According to CCSD(T)//ωB97X-D3(BJ), the gas-phase dissociation GaMe(nBu) → GaMe + nBu (remark: not checked against measurements) has a bond dissociation energy at 0 K of 1.23 eV.

According to r²SCAN with HSE06 band edges + a hydrogenic model with r²SCAN's band mass, a Liᵢ center in CuAu-ordered Ga₀.₅Al₀.₅As (an ordered alloy, in the growth that favours it most, with chemical potentials relative to the elements of -0.87 eV for Li) (remark: a lower state may be missing; not checked against measurements) has a formation energy with Fermi level at valence band top (charge 0) of 1.36 eV.

At the TASK level, DB_As (back bonds to two Ga) near the interface between Al₂O₃ and (001)-oriented GaAs with As termination (0.7 Å into the GaAs from interface 1, the upper As-terminated (001) face of GaAs against Al2O3) (remark: one site in one model; shallow levels aren't counted) shows a stable charge with the Fermi level at the VBM of GaAs of 1 e and a stable charge with the Fermi level at the CBM of GaAs of -1 e.

At the ωB97M-V/C-PCM//B3LYP-D4 level, Ge–O bond cleavage in Ge(OH)F₂-OGe(OH)₃ (a cluster model of GeO₂) by HF₂⁻ in aqueous solution (3 further explicit waters, etchant at 1 mol/L, associative path) (remark: this method missed its lab check) shows a Gibbs energy of the reactant complex relative to the separated reactants (25 °C) of 9.4 kJ/mol, a Gibbs energy of the first transition state relative to the separated reactants (Ge-F forms and H transfer, 25 °C) of 19.2 kJ/mol, a Gibbs energy of the first intermediate relative to the separated reactants (adduct, 25 °C) of -47.3 kJ/mol, a Gibbs energy of the second transition state relative to the separated reactants (Ge-F forms and H transfer, 25 °C) of -19.5 kJ/mol, a Gibbs energy of the second intermediate relative to the separated reactants (adduct, 25 °C) of -59.4 kJ/mol and a Gibbs energy of the third transition state relative to the separated reactants (H transfer, 25 °C) of -42.4 kJ/mol.

At the r²SCAN + Boltzmann transport with electron-phonon scattering level, hexagonal NbB₂ (remark: this method missed its lab check on Hall coefficients for a constant mean free path) shows an ordinary weak-field Hall coefficient at 295 K (negative if electron-like) (field along a) of -1.08 ×10⁻¹⁰ m³/C, an ordinary weak-field Hall coefficient at 295 K (negative if electron-like) (field along c) of -0.637 ×10⁻¹⁰ m³/C, an ordinary weak-field Hall coefficient at 295 K (negative if electron-like) (averaged over directions) of -0.933 ×10⁻¹⁰ m³/C and a phonon-limited Hall mobility at 295 K (from the means over directions) of 9.5 cm²/(V s).

According to LAK with a full core hole on r²SCAN geometries, an O atom (neighbours Ga at 1.91 Å (which has 4 O), In at 2.21 Å (4 O), In at 2.33 Å (6 O), In at 2.42 Å (6 O); 1.95 Å from the defect) at an O vacancy (charge +2; the missing O was bonded to 3 In and 1 Zn; nearest metals In at 2.2 Å, Zn at 2.3 Å, In at 2.4 Å, In at 2.6 Å and Ga at 3.1 Å) in am-InGaZnO₄ (1 eV broadening, energy scale calibrated to ZnO's measured peak) (remark: not checked against measurements; a learned potential made the glass) has a peak cross-section of the O K-edge absorption (1st of 3 peaks) of 1.19 Mb, a peak cross-section of the O K-edge absorption (2nd of 3 peaks) of 0.46 Mb and a peak cross-section of the O K-edge absorption (3rd of 3 peaks) of 0.41 Mb.

According to r2SCAN meta-GGA, Si on N's site in wurtzite GaN [P63mc] (net spin 1 μB at charge +4 and 0 μB at charge +3, in a metastable form at charge +4) (remark: it has rearranged away from the named sites; one charge is never the lowest (negative U); the same atoms are lower as another defect; an unsure charge correction; from an extrapolated curve; such barriers missed their lab check, and real ones can be far lower) has a classical capture barrier from the configuration-coordinate curves (electron capture at charge +4) of 1.32 eV.

At the DFT (PBEsol) level, a cluster of 6 Ti atoms on graphene (lowest form found, unreacted with the surface) (remark: the same calculation in r2SCAN+rVV10 missed its lab check) shows a binding energy per atom against isolated adatoms (positive if bound) of 1.88 eV, an energy to detach one atom as an isolated adatom of 2.43 eV, an energy per atom relative to the bulk metal of 1.84 eV, a binding energy per atom against free atoms (positive if bound) of 3.98 eV, an energy to split into adsorbed clusters of 4 and 2 atoms of 2.65 eV and an energy to split into adsorbed clusters of 3 and 3 atoms of 2.26 eV.

According to HSE06 (relaxed in HSE06), interstitial O in amorphous In-Ga oxide (In:Ga = 1:1) (Fermi level at the conduction band minimum, against ½O2) (remark: a learned potential made the glass; not checked against measurements, and a related check on crystals missed) has a standard deviation over sites of the formation energy (charge 0) of 0.16 eV, a standard deviation over sites of the formation energy (charge -1) of 0.21 eV and a standard deviation over sites of the formation energy (charge -2) of 0.33 eV.

According to r²SCAN+rVV10, the reaction O-H* + SiH3(NiPr2) → O-SiH3* + HNiPr2 (first ligand exchange) on Ge(100)-(2×1), with one OH and one H on each dimer, and every OH on the same side of the row (1.28 nm² cell) (remark: not checked against measurements) has an adsorption energy before reaction (negative if bound) of -0.76 eV, a reaction energy (from the separated reactants to the separated products) of -0.71 eV and a reaction energy (from the separated reactants to the separated products, at the best site found) of -0.77 eV.

According to ωB97X-D3(BJ), the gas-phase reaction WF6 + Si(NH2)(OSiH3)3 → W(NHSi(OSiH3)3)F5 + HF (second reactant: a molecular model of an amino group on oxide; surface modeled: silicon oxynitride) has a reaction entropy at 298 K and 1 bar of -33.2 J/(mol K) and a zero-point contribution to the reaction enthalpy of -6.3 kJ/mol.

At the r²SCAN+rVV10 level, zinc-blende-type AlN alloyed with La at a cation fraction of 8.33% (stress-free, one quasi-random Al44La4N48 cell) (remark: not checked against measurements) shows an energy relative to the wurtzite phase of 13.0 meV per formula unit.

At the r²SCAN-D4//ωB97X-D3(BJ) level, the gas-phase dissociation FeOF → FeF + O (remark: not checked against measurements; a ground state's spin is unsure) shows a bond dissociation energy at 0 K of 4.90 eV.

At the transition-state theory on optB88-vdW//r²SCAN+rVV10 level, the reaction [C2H5S]* + Mo(CO)6 → [C2H5S]Mo(CO)5* + CO at a full inhibitor layer of ethanethiol (bound by EtSH → C2H5S* + ½ H2; 5.9 per nm²), less one molecule per cell, on clean Mo(110) surface (1.54 nm² cell, gas at 10 Pa) (remark: not checked against measurements; from a constrained structure, not a true saddle; the separated products may be too high; with estimated vibrations) shows a log10 of the net rate per site in s⁻¹, ignoring competing reactions (150 °C) of -12.1, a log10 of the net rate per site in s⁻¹, ignoring competing reactions (250 °C) of -10.3 and a log10 of the net rate per site in s⁻¹, ignoring competing reactions (350 °C) of -8.9.

At the DD-r²SCAN level, N on O's site in β-Ga2O3 [C2/m] (on the O site with 3 Ga neighbours at a mean 1.91 Å, net spin 0 μB at charge +3 and 1 μB at charge +2, in a metastable form at charge +3) (remark: one charge is never the lowest (negative U); a lower electronic state was found; such barriers missed their lab check, and real ones can be far lower) shows a Marcus capture barrier (electron capture at charge +3) of 1.22 eV.

At the ωB97M-V//ωB97X-D3(BJ) level, anion dissociation (RuF₂Cl₂⁻ → RuFCl₂⁻ + F, gas phase) (remark: not checked against measurements) shows a dissociation energy at 0 K of 4.14 eV.

At the DFT-LDA level, polar o-HfO₂ co-doped on the cation sublattice with Gd (12.5%) and Ta (12.5%) (stress-free, one quasi-random Hf24Gd4Ta4O64 cell, uniform polarization reversal through the tetragonal structure) (remark: the same calculation in r2SCAN+rVV10 missed its lab check; real films switch at far lower fields) shows an intrinsic coercive field from the path's steepest slope (forward) of 12.3 MV/cm and an intrinsic coercive field from the path's steepest slope (backward) of 13.8 MV/cm.

According to a collision-limit estimate on ωB97M-V//PBE0-D3(BJ), the gas-phase reaction GeCl3(OiPr) → GeCl3 + OiPr (remark: not checked against measurements) has a log10 of an upper bound on the high-pressure rate constant in s⁻¹ (200 °C) of -19.9, a log10 of an upper bound on the high-pressure rate constant in s⁻¹ (300 °C) of -12.9 and a log10 of an upper bound on the high-pressure rate constant in s⁻¹ (400 °C) of -8.0.

According to r²SCAN with HSE06 band edges, interstitial H in cubic Y2O3 [Ia-3] (remark: a lower state may be missing) has a highest stable charge of 1 e and a lowest stable charge of -1 e.

At the HSE06 ΔSCF on r²SCAN+rVV10 geometries level, a C atom (in a molecule with no bond to the surface; bonded to 2 H, N and C) of intact adsorbed (3-aminopropyl)triethoxysilane on OH-terminated α-cristobalite SiO₂(101) bearing 4.9 single Si–OH groups per square nanometer (coverage 0.61 per nm²) (remark: its lab check passed, but had no case like this) shows a core-level C 1s binding energy (from the vacuum level of the adsorbate-free surface, calibrated to one measured line) of 291.53 eV.

According to HSE06 hybrid DFT, Fe on Si's site in beta-Si3N4 [P63/m] (charge 0, spin 2, about Cs symmetry, nucleus: N with 2 Si at 1.70 to 1.71 Å and 1 Fe at 1.86 Å, 1.86 Å from the atom with the most spin, mean of 2 alike) (remark: the ground state is unsure) has a net p spin on the atom (in its PAW sphere) of 0.078 electrons.

At the r²SCAN+rVV10//rev-vdW-DF2 level, the reaction Ni(Me-amd)* → Ni* + Me-amd* on Si-terminated NiSi2(111) (Me-amd: N,N'-dimethylacetamidinate) (remark: this method puts whole depositions too far uphill) shows a reaction energy (each species adsorbed separately) of 0.39 eV.

At the DFT-LDA level, perovskite-type SrTiO₃ co-doped on the Sr sublattice with 1 La and 1 Na per 8 formula units (lowest arrangement found, stress-free, space group P-4m2, pseudocubic axes a ≤ b ≤ c) (remark: not checked against measurements) shows a lattice constant a of 3.834 Å, a lattice constant b of 3.834 Å, a lattice constant c of 3.868 Å, a volume per formula unit of 56.86 Å³ and a mean bond angle at the anions that join octahedra of 168.3 degrees.

According to PBEsol on HSE06 geometries, an Ag_Si center in diamond cubic Si [Fd3̄m] (charge -2, spin 1/2, about C1 symmetry, nucleus: Si with 4 Si at 2.36 to 2.37 Å, 5.84 Å from the atom with the most spin) (remark: rough, as it's sensitive to the k-mesh; the isotropic part lacks core polarization) has an isotropic ²⁹Si hyperfine coupling a of -12.0 MHz and an axial ²⁹Si hyperfine coupling b (A∥ = a + 2b) of -2.82 MHz.

At the r2SCAN meta-GGA level, a substitutional chlorine impurity (Cl_O) in an amorphous oxide of Ga and Zn in the atomic ratio 2:1 (at an O site originally bonded to Ga at 1.82 Å, Ga at 1.84 Å, Zn at 1.95 Å) (remark: a learned potential made the glass; not checked against measurements; one site in one model; includes a lasting rearrangement of the glass) shows a transition level below conduction band (+1/-1) of -0.58 eV.

At the DFT (PBEsol) level, Mo-for-W substitution at the (112)[11̄0] symmetric tilt grain boundary in WSi₂ with the C11b structure (one solute atom per 0.82 nm²) (remark: not checked against measurements) shows a segregation energy from a substitutional site in bulk WSi2 (negative if bound) (most stable site) of -0.01 eV.

According to r2SCAN meta-GGA, interstitial hydrogen in amorphous indium gallium zinc oxide (In:Ga:Zn = 1:1:4) (156-atom sample no. 6, Fermi level at the conduction band minimum, against ½H2) (remark: a learned potential made the glass; the activation energy is too high, to judge by measurements) has a lowest formation energy plus long-range migration barrier (charge +1) of 0.01 eV.

According to r2SCAN meta-GGA, substitutional N at the O site in a-InGaZnO with In:Ga:Zn = 2:1:3 (charge 0, with N bonded to Ga at 1.93 Å, Zn at 2.00 Å, Zn at 2.04 Å, Zn at 2.05 Å) (remark: a learned potential made the glass) has a Bader charge of that N of -1.23 e.

According to r2SCAN meta-GGA, Lu₄B₃C₄ [P1̄] (r2SCAN structure, axes a < b < c) has a mean Fermi velocity of 6.32 ×10⁵ m/s.

At the r²SCAN on r²SCAN+rVV10 geometries level, a free-standing ZrO₂ slab (parent phase: polar orthorhombic Pca21, orientation: (101), cation layers: 12) (polar axis c, with 3 H2O taken up on each face and 1 × (H⁺ taken off on the positive face and H⁺ added on the negative face) per 37 Å² cell) (remark: not checked against measurements; sensitive to the arrangement of H) shows a vacuum level at the polarization's positive face minus that at its negative face of 0.14 eV.

According to ωB97X-D3(BJ), gaseous GaCl3(SMe2)⁻ (doublet, in loosely held pieces, anion of: trichloro(dimethyl sulfide)gallium) has a Hirshfeld charge on the Ga atom of 0.16 e, a Hirshfeld charge on each Cl atom of -0.35 e, a Hirshfeld spin population on the Ga atom of 0.69 and a Hirshfeld spin population on each Cl atom of 0.10.

At the r²SCAN+rVV10 level, polar Pca2₁ Hf₀.₅Zr₀.₅O₂ containing Ca on 3.12% of cation sites together with compensating O-site vacancies on 1.56% of O sites (clamped to the polar phase's (111) plane at -3% biaxial strain, in its own lowest orientation, one quasi-random Zr16Hf15CaO63 cell) (remark: not checked against measurements) shows a shortest edge of the pseudocubic cell of 5.010 Å, a middle edge of the pseudocubic cell of 5.030 Å and a longest edge of the pseudocubic cell of 5.185 Å.